crystal, system, functional, remark, result
HF attack on a SiH2(OH)-Ge(SiH3)3 cluster representing SiGe with Si–Ge bond rupture in aqueous medium, "1 M etchant, 3 more waters treated explicitly, associative channel", PBE0-D3(BJ)/SMD//B3LYP-D4, this method missed its lab check; ωB97M-V's barriers for Ge and SiGe are far above those from measured etch rates, Gibbs free energy barrier at 25 °C (largest rise from the reactants or any preceding minimum) 54.2 kJ/mol; common logarithm of the transition-state theory (TST) rate per bond per second in 1 molar etchant at 25 °C 3.3
H3PO4-mediated aqueous Si–O bond hydrolysis in the Si(NH2)3-OSiH3 cluster model of SiO_xN_y, "1 M etchant, 3 more waters treated explicitly, associative channel", LC-ωPBE-D3(BJ)/SMD//B3LYP-D4, "this method missed its lab check; probably overstates the barrier, as another protonated group would leave first", Gibbs energy of activation at 25 °C taken as the largest increase from the reactants or any preceding minimum on or off the reaction path 102.1 kJ/mol; common logarithm of the transition-state theory (TST) rate per bond per second in 1 molar etchant at 25 °C -5.1
the aqueous cleavage of the Si-O bond of Si(CH3)3-OH (a cluster model of a low-k organosilicate) by H3PO4, "3 further explicit waters, etchant at 1 mol/L, direct path with no adduct", r2SCAN-D4/SMD//B3LYP-D4, this method missed its lab check; a structure keeps a stray imaginary mode, Gibbs free energy barrier at 25 °C (largest rise from the reactants or any preceding minimum) 94.0 kJ/mol; common logarithm of the transition-state theory (TST) rate per bond per second in 1 molar etchant at 25 °C -3.7
the aqueous cleavage of the Si-H bond of Si(SiH3)(NH2)(OH)-H (a cluster model of silicon with nitrogen) by HF2⁻, "3 further explicit waters, etchant at 1 mol/L, an alternative to the lowest path found, associative path", PBE0-D3(BJ)/SMD//B3LYP-D4, this method missed its lab check, Gibbs free energy barrier at 25 °C (largest rise from the reactants or any preceding minimum) 72.5 kJ/mol
"Si(NHSiH3)2(OH)-NHSiH3 + H3O⁺ acid hydrolysis reaction in water (Si–N cleavage, silicon nitride cluster model)", "1 M etchant, 3 more waters treated explicitly, associative channel", DLPNO-CCSD(T)/CBS//B3LYP-D4 plus ωB97M-V/SMD solvation, this method missed its lab check; ωB97M-V's Si-N barriers are far below those from measured etch rates, Gibbs free energy barrier at 25 °C (largest rise from the reactants or any preceding minimum) 49.5 kJ/mol; common logarithm of the transition-state theory (TST) rate per bond per second in 1 molar etchant at 25 °C 4.1
aqueous-phase Hf–O bond breaking by the HF2⁻ anion in hafnium silicate modeled by the HfF3-OSi(OH)3 cluster, "pathway with the entering group first bound to the metal, at 1 M etchant with 3 more explicit waters", ωB97M-V/SMD//B3LYP-D4, "this method missed its lab check; the metal has fewer neighbors than in many solids, so may react far more easily than its film; the metal may hold too few waters; ωB97M-V's barriers on metals are below measured ones; forms with a further bridge, which can be much lower, were left out", Gibbs free energy barrier at 25 °C (largest rise from the reactants or any preceding minimum) 40.2 kJ/mol; common logarithm of the transition-state theory (TST) rate per bond per second in 1 molar etchant at 25 °C 5.8
the aqueous cleavage of the Si-Si bond of Si(SiH3)(OH)2-SiH3 (a cluster model of silicon) by H3PO4, "3 further explicit waters, etchant at 1 mol/L, an alternative to the lowest path found, associative path", ωB97M-V/SMD//B3LYP-D4, this method missed its lab check, Gibbs free energy barrier at 25 °C (largest rise from the reactants or any preceding minimum) 95.3 kJ/mol
the aqueous oxidation of the Si-Si bond of SiH(OH)2-SiH3 (a cluster model of silicon) by peracetic acid, "3 further explicit waters, etchant at 1 mol/L, multistep oxidation", PBE0-D3(BJ)/SMD//B3LYP-D4, this method missed its lab check, Gibbs free energy barrier at 25 °C (largest rise from the reactants or any preceding minimum) 64.0 kJ/mol; common logarithm of the transition-state theory (TST) rate per bond per second in 1 molar etchant at 25 °C 1.6
Si-O bond cleavage in SiH3-OH by HF2⁻ in aqueous solution, "3 extra explicit H2O, [etchant] = 1 M, associative alternative to the lowest pathway found", r2SCAN-D4/SMD//B3LYP-D4, "this method missed its lab check; rough, as a constrained structure stands in for a saddle", Gibbs free energy barrier at 25 °C (largest rise from the reactants or any preceding minimum) 68.5 kJ/mol
aqueous cleavage of the Si-O bond of SiF3-OSO2OH (a cluster model of SiO2 in sulfuric acid) by HF2⁻, "3 extra explicit H2O, [etchant] = 1 M, associative alternative to the lowest pathway found", PBE0-D3(BJ)/SMD//B3LYP-D4, "this method missed its lab check; rough, as a constrained structure stands in for a saddle", Gibbs free energy barrier at 25 °C (largest rise from the reactants or any preceding minimum) 28.0 kJ/mol
"the aqueous cleavage of the Si-O bond of Si(CH3)-O at a corner of the cage Si4O6, whose other corners bear H (a cluster model of a low-k organosilicate) by water", "3 further explicit waters, in pure water, an alternative to the lowest path found, associative path", ωB97M-V/C-PCM//B3LYP-D4, this method missed its lab check, Gibbs free energy barrier at 25 °C (largest rise from the reactants or any preceding minimum) 107.9 kJ/mol
aqueous cleavage of the Si-O bond of Si(OH)2-O in the ring Si(OH)2O(SiH2O)4 (a cluster model of SiO2) by water (helped by H3PO4), "3 extra explicit H2O, [etchant] = 1 M, associative alternative to the lowest pathway found", ωB97M-V/C-PCM//B3LYP-D4, this method missed its lab check, Gibbs free energy barrier at 25 °C (largest rise from the reactants or any preceding minimum) 96.6 kJ/mol